DFT results

Within GGA-PBE, tetragonal Ru₂NbTi [P4/mmm] is found to have a density of states within about 0.2 eV of the Fermi energy of 0.746 states/eV per atom and a Fermi-surface average of vF of 3.547 10⁵ m/s.
rhombohedral Sn₂Mg₂As₃ [R3m] was studied in GGA-PBE, where its computed electronic band gap equals 0.00 eV.
The (100) surface of tetragonal SiGe₅ [I4̄m2] (4.0 Å film, hydrogen-capped) was studied in LDA, where its surface formation energy with respect to the bulk and H₂ molecules equals 0.121 J/m2.
La2SbF2Cl [P4mm] was studied in PBEsol+D3, where its computed occupied-unoccupied gap equals 0.142 eV.
Within MACE-MPA-0+D3(BJ) (machine-learned potential), NaLiN2O6 [R-3] is found to have an E_form of -1.19 eV per atom.
Within PET-OMat-S (machine-learned potential), hexagonal Mo₂CrTi₃N₆ [P6̄] is found to have an E_form of -0.90 eV per atom.
The (112̄0) surface of rhombohedral cadmium tin arsenide [R3̄m] (6.0 Å film) was studied in GGA-PBEsol, where its surface energy γ equals 0.74 J/m2.
Hf substituting for Ti in ZrTiSe3Te [Pm] (1 in 4) was studied in r2SCAN+D3(BJ), where its substitution energy equals -0.77 eV.